Calculations on the La-F pair (LaZr–FO) in m-ZrO<sub>2</sub> (charge +1, spin 1/2, on the O site with 3 Zr at a mean 2.09 Å, about C1 symmetry, nucleus: Zr with 7 O at 2.02 to 2.37 Å, 2.12 Å from the atom with the most spin) with HSE06 (remark: a lower, rearranged state exists) yield an e²qQ/h (⁹¹Zr) of -45.9 MHz, an EFG asymmetry parameter η of 0.12, a Voronoi spin population of the atom of -0.015 electrons, a net s-electron spin within the atom's projector augmented-wave sphere of -0.002 electrons and a N<sub>d</sub>↑ − N<sub>d</sub>↓ in the atom's PAW sphere of -0.011 electrons.